Within r2SCAN meta-GGA, NdCrOSe2 (C2/m) is found to have a Nd RMS displacement per axis at 0 K of 0.033 Å, a Cr RMS displacement per axis at 0 K of 0.040 Å, an O RMS displacement per axis at 0 K of 0.054 Å and a Se RMS displacement per axis at 0 K of 0.039 Å. monoclinic Na4Li5(BO3)3 (C2/c, no. 15) was studied in r2SCAN meta-GGA, where its Na RMS displacement per axis at 0 K equals 0.068 Å, its Li RMS displacement per axis at 0 K equals 0.080 Å, its B RMS displacement per axis at 0 K equals 0.054 Å and its O RMS displacement per axis at 0 K equals 0.062 Å. Within r2SCAN meta-GGA, TiRuIrGa (F-43m) is found to have a Ti RMS displacement per axis at 0 K of 0.038 Å, a Ru RMS displacement per axis at 0 K of 0.031 Å, an Ir RMS displacement per axis at 0 K of 0.026 Å and a Ga RMS displacement per axis at 0 K of 0.037 Å. Within r2SCAN meta-GGA, PrRuSi2 (P21/m) is found to have a Pr RMS displacement per axis at 0 K of 0.033 Å, a Ru RMS displacement per axis at 0 K of 0.032 Å and a Si RMS displacement per axis at 0 K of 0.048 Å. Within r2SCAN+rVV10, Hg3AsS4Cl (P63mc) is found to have a Hg RMS displacement per axis at 0 K of 0.045 Å, an As RMS displacement per axis at 0 K of 0.046 Å, a S RMS displacement per axis at 0 K of 0.054 Å and a Cl RMS displacement per axis at 0 K of 0.067 Å. hexagonal Li3Sr2C6O6N6F (P6_3/m, no. 176) was studied in r2SCAN meta-GGA, where its Li RMS displacement per axis at 0 K equals 0.088 Å, its Sr RMS displacement per axis at 0 K equals 0.043 Å, its C RMS displacement per axis at 0 K equals 0.051 Å, its O RMS displacement per axis at 0 K equals 0.061 Å, its N RMS displacement per axis at 0 K equals 0.057 Å and its F RMS displacement per axis at 0 K equals 0.061 Å. Within r2SCAN+rVV10, orthorhombic ZnCl2 (Pna2_1, no. 33) is found to have a Zn RMS displacement per axis at 0 K of 0.054 Å and a Cl RMS displacement per axis at 0 K of 0.064 Å. Within r2SCAN+rVV10, rhombohedral TlPrTe2 (R-3m, no. 166) is found to have a Tl RMS displacement per axis at 0 K of 0.045 Å, a Pr RMS displacement per axis at 0 K of 0.039 Å and a Te RMS displacement per axis at 0 K of 0.041 Å.